Simulation summary

Compound  Space group  Case  Theory  Remark  Result  measured
SrBaTi2O6  No. 123  (001) biaxial strain, ε = +1%  GGA-PBEsol  -  lattice parameter a 3.971 Å; cell parameter along the c axis 7.810 Å; density 5.619 g/cm^3; avg. NN distance r_NN 2.124 Å; minimum first-shell coordination distance d_min of Ba 2.808 Å; maximum first-shell Ba–neighbour separation r_max 2.826 Å  -
GaB5N5P  No. 156  (0001) biaxial strain, ε = -1.2%  GFN1-xTB (tight binding)  doubtful: it relaxed to a cell whose proportions differ from the given one's by over 8%  mean atomic volume 8 Å³ per atom  -
LiGaSe2  Ima2  -  GGA-PBEsol  -  density 4.240 g/cm^3; avg. NN distance r_NN 2.393 Å; lattice parameter a 8.057 Å; unit cell dimension b 8.153 Å; cell parameter along the c axis 11.19 Å  LiGaSe2 (Pna21): density 4.24 g/cm³ (single crystal, calculated from X-ray cell)
TiNi15Al4  No. 123  (110) biaxial strain, ε = +0.75%  GGA-PBEsol  doubtful  DOS within ~0.4 eV of E_F 0.800 states/eV per atom  -
L10 NiPd  -  ordered P4/mmm structure with 67% unlike-atom pairs  MACE-MPA-0 (machine-learned potential)  -  E − E(P4/mmm order, 22% unlike pairs) 15.68 meV per atom  -
Mg4Co7As6  No. 229  -  GGA-PBE  -  E_f -0.4 eV per atom  -
Sb2SSeI2  No. 31  -  PET-MAD-S 1.6+D3(BJ) (machine-learned potential)  -  E_f -0.5 eV per atom  -
PbSnF2I2  P4mm  -  GGA-PBE  -  electron effective mass m* 0.39 m0  -